Simulation summary

| Compound | Space group | System | Theory | Remark | Result | lab value |
|---|---|---|---|---|---|---|
| Al$_{2}$HfO$_{6}$Sn | No. 123 | - | GGA-PBE | - | volumetric mass density 7.227 g/cm^3; mean NN distance 1.993 Å; cell parameter a 3.701 Å; c-axis length 7.501 Å; mean bond length between the Sn site and its 12 nearest neighbours 2.764 Å | - |
| S$_{3}$SeW$_{2}$ | No. 164 | - | PBE+D3(BJ) | - | volumetric mass density 8.345 g/cm^3; mean NN distance 2.430 Å; cell parameter a 3.184 Å; c-axis length 24.61 Å | - |
| trigonal SnReS2Se2 | P3m1 | - | rev-vdW-DF2 | - | volumetric mass density 6.616 g/cm^3; mean NN distance 2.540 Å; cell parameter a 3.613 Å; c-axis length 11.70 Å; mean bond length between the Re site and its 6 nearest neighbours 2.496 Å | - |
| AsIn$_{3}$PSb | No. 8 | - | GGA-PBEsol | without LO-TO splitting | highest phonon wavenumber at q = 0 (without LO–TO splitting) 303 1/cm | - |
| Ga$_{3}$InSSe$_{3}$ | No. 156 | - | PET-MAD-S 1.6+D3(BJ) (machine-learned potential) | - | ΔE$_{f}$ -0.7 eV atom⁻¹ | - |
| HgSe$_{2}$Zn | No. 156 | 38% unlike-species pairs, P3m1 ordering | PBE+D3(BJ) | - | computed E$_{gap}$ 0.0 eV | - |
| B1 MgSe | - | - | GGA-PBE | - | ΔE$_{f}$ -1.2 eV atom⁻¹ | formation enthalpy = -272 kJ/mol (NaCl type (B1), 298 K) |
| BiAgO2 | R-3m | - | optB88-vdW | - | Hill shear modulus 18.31 GPa; Hill-averaged Young's modulus 51.23 GPa; C$_{11}$ 109.8 GPa; C$_{12}$ 52.48 GPa; C$_{13}$ 72.06 GPa | - |
| Ga2PAs | P3m1 | +3% shear strain between [11-20] and [1-100] | GFN1-xTB (tight binding) | without LO-TO splitting | highest phonon wavenumber at q = 0 (without LO–TO splitting) 301 1/cm | - |
| Se$_{9}$Sn$_{4}$TeZr | No. 156 | - | vdW-DF-cx | - | DOS within ~0.4 eV of E$_{F}$ 0.164 states/eV per atom | - |
| BiO$_{6}$PbSrTa | No. 8 | - | SevenNet-0 (machine-learned potential) | - | average volume per atom 18 Å3/atom | - |
| In$_{3}$Te$_{4}$ | No. 166 | biaxially strained by +2.4% in the (0001) plane, cell otherwise fixed | PBE+D3(BJ) | - | mean NN distance 2.983 Å; d$_{min}$(In–first shell) 2.917 Å; distance from indium to the furthest atom in its first coordination sphere 3.242 Å | - |
| C$_{2}$Hf$_{3}$N$_{2}$Zr | No. 6 | +0.5% uniaxial strain parallel to [001] | MACE-MPA-0 (machine-learned potential) | - | strain energy per atom 0.412 meV/atom; uniaxial normal stress (compression negative) 2.175 GPa | - |
| In2GaAlSe6 | P-6m2 | - | DFT-LDA | - | average volume per atom 24 Å3/atom | - |
| FeO$_{6}$RuTi$_{2}$ | No. 146 | at a pressure of 1.5 GPa | PW91 | - | computed smallest direct gap 0.627 eV | - |
| MnTe | Cmcm | -2% uniaxial strain along [010] | GGA-PBEsol | - | distance from manganese to the furthest atom in its first coordination sphere 2.917 Å; mean transverse normal strain 0.972 % | - |
| CdZn2Te3 | P3m1 | - | HSE06@PBE | - | computed E$_{gap}$ 1.8 eV | - |
| CrSnTe$_{3}$ | - | 2D slab, lattice parameters set to GeCrTe$_{3}$ values | GGA-PBE | - | magnetic moment 0.6 μ_B/atom | - |
| Ba$_{2}$O$_{6}$TiZr | No. 123 | -1% uniaxial strain parallel to [001] | r²SCAN | - | average volume per atom 14 Å3/atom | - |
| GeLi$_{2}$O$_{6}$Te | No. 146 | - | GGA-PBE | - | minimum optical phonon frequency ω$_{min}$ at the Γ point (imaginary modes negative) 218.5 1/cm; mean high-frequency relative permittivity 4.641; direction-averaged n(0) 2.154 | - |
| B2PSb | R3m | - | r²SCAN | - | ΔE$_{f}$ 0.1 eV atom⁻¹ | - |
| Ag$_{12}$As$_{7}$Eu$_{2}$ | No. 174 | - | PBE+U | - | ΔE$_{f}$ -0.2 eV atom⁻¹ | - |
| LiPt$_{2}$Sn | No. 194 | - | r²SCAN | doubtful | DOS within ~0.2 eV of E$_{F}$ 0.359 states/eV per atom | - |
| Nb4FeS8 | F-43m | - | WC | - | magnetic moment 0.3 μ_B/atom | - |
| O$_{9}$Pb$_{3}$Ti$_{2}$Zr | No. 25 | (010)-plane biaxial strain: -3% | PET-OMat-S+D3(BJ) (machine-learned potential) | - | average volume per atom 13 Å3/atom | - |
| NiPdSi$_{2}$ | No. 26 | (100)-plane biaxial strain: -2% | GGA-PBE | - | DOS within ~0.2 eV of E$_{F}$ 0.243 states/eV per atom; strain energy per atom 6.839 meV/atom; average in-plane stress (tensile positive) -3.832 GPa | - |
| Ti2Si3C5 | R3m | on the lattice of Zr2Si3C5 | GGA-PBE | without LO-TO splitting | highest phonon wavenumber at q = 0 (without LO–TO splitting) 711 1/cm | - |
| As$_{5}$GaIn$_{6}$Sb$_{2}$ | No. 160 | - | GGA-PBEsol | - | average volume per atom 29 Å3/atom | - |
| CdHgSeTe | No. 25 | (001)-plane biaxial strain: -1% | GGA-PBE | - | cell parameter a 4.502 Å; b 4.510 Å; c-axis length 6.494 Å; volumetric mass density 6.544 g/cm^3; mean NN distance 2.743 Å; d$_{min}$(Te–first shell) 2.832 Å | - |
| Cu2GaInSe4 | I-4 | - | GGA-PBEsol | - | average volume per atom 23 Å3/atom | - |
| nitratine (NNaO$_{3}$) | No. 167 | - | GW (G₀W₀@PBEsol) | - | computed E$_{gap}$ 7.1 eV | - |
| Al$_{5}$Cu$_{4}$Mn | No. 74 | - | GGA-PBE | - | magnetic moment 0.2 μ_B/atom | - |